Computed values

When orthorhombic Lu4CTe3 (space group Cmmm, no. 65) is calculated with PBEsol, the near-Fermi-level density of states (DOS, window half-width ≈ 0.2 eV) is 0.340 states/eV per atom.

We ran PBEsol on orthorhombic MnFeZn4 (space group Immm, no. 71) (sheared by +1.12% between the [100] and [001] axes) and found that its net magnetic moment μ is 0.86 μ_B/atom.